{"formula": "BaCaBiAsO6", "sg": "R3", "xc": "DFT-PBEsol", "remark": "without LO-TO splitting", "highest zone-center phonon [cm⁻¹]": 650}
{"formula": "Au₂GaSr", "sg": "R-3m", "xc": "DFT-PBEsol", "remark": "without LO-TO splitting", "highest zone-center phonon [cm⁻¹]": 171}